crystal, symmetry, case, theory, result
Hf2V2O9, Cmce, temperature: 300, r2SCAN+U, r²SCAN+U Boltzmann transport lattice thermal conductivity κ_lat along [001] at 300 K 2.78 W m⁻¹ K⁻¹
ZnNi(BO3)2, R-3, temperature: 300, r2SCAN+U, r²SCAN+U Boltzmann transport lattice thermal conductivity κ_lat along [001] at 300 K 10.64 W m⁻¹ K⁻¹; increase in κ_L for isotopically pure versus natural material at 300 K in r2SCAN+U 2.6 %
AlTiSbO6, P42nm, temperature: 300, r2SCAN+U, r²SCAN+U Boltzmann transport lattice thermal conductivity κ_lat along [001] at 300 K 18.46 W m⁻¹ K⁻¹
LaTiSbO6, P312, temperature: 300, r2SCAN+U, r²SCAN+U Boltzmann transport lattice thermal conductivity κ_lat along [001] at 300 K 4.48 W m⁻¹ K⁻¹
2H-YCuO2, P63/mmc, temperature: 300, r2SCAN+U, r²SCAN+U Boltzmann transport lattice thermal conductivity κ_lat along [001] at 300 K 30.07 W m⁻¹ K⁻¹
Ba2MgMoO6, Fm-3m, temperature: 300, r2SCAN+U, r²SCAN+U Boltzmann transport lattice thermal conductivity κ_lat along [001] at 300 K 7.02 W m⁻¹ K⁻¹
Ti3GeO8, P-4m2, temperature: 300, r2SCAN+U, r²SCAN+U Boltzmann transport lattice thermal conductivity κ_lat along [001] at 300 K 6.33 W m⁻¹ K⁻¹
BeCo2O4, Fd-3m, temperature: 300, r2SCAN+U+rVV10, r²SCAN+U Boltzmann transport lattice thermal conductivity κ_lat along [001] at 300 K 88.83 W m⁻¹ K⁻¹